First-principles data

transition state 3 of the Si(NH₂)₃-CH₂SiH₃ + HF₂⁻ reaction in water (Si–C scission pathway, cluster model of SiCN) (3 further explicit waters, etchant at 1 mol/L, associative path; at this point: Si-C breaks and H transfer) was studied in ωB97M-V/SMD//B3LYP-D4, where its Wiberg bond index of the Si–C bond to the leaving group equals 0.12, its central Si atomic charge (IAO) equals 1.82 e and its IAO charge on the leaving C equals -1.23 e.

Within ωB97M-V/SMD//B3LYP-D4, the first transition state in the aqueous cleavage of the Si-C bond of Si(OH)3-C2H5 (a cluster model of a low-k film, as made or after a plasma) by F⁻ (3 further explicit waters, etchant at 1 mol/L, associative path; at this point: Si-F forms) is found to have a Wiberg bond index of the Si–C bond to the leaving group of 0.76, a central Si atomic charge (IAO) of 1.81 e, an IAO charge on the leaving C of -0.73 e and a Si-F Wiberg bond order (forming bond) of 0.20.

Within ωB97M-V/SMD//B3LYP-D4, the intermediate in the aqueous oxidation of the Si-C bond of Si(OH)3-CH3 (a cluster model of a low-k organosilicate) by peracetic acid (3 further explicit waters, etchant at 1 mol/L, multistep oxidation; at this point: adduct) is found to have a Wiberg bond index of the Si–C bond to the leaving group of 0.77, a central Si atomic charge (IAO) of 1.77 e and an IAO charge on the leaving C of -0.92 e.

Within ωB97M-V/SMD//B3LYP-D4, the first transition state in the aqueous oxidation of the Si-C bond of Si(OH)3-CH2SiH3 (a cluster model of SiC or SiCO) by H2O2 (3 further explicit waters, etchant at 1 mol/L, multistep oxidation; at this point: Si-O forms and 2 H transfers) is found to have a Wiberg bond index of the Si–C bond to the leaving group of 0.72, a central Si atomic charge (IAO) of 1.78 e, an IAO charge on the leaving C of -1.12 e and a Si-O Wiberg bond order (forming bond) of 0.40.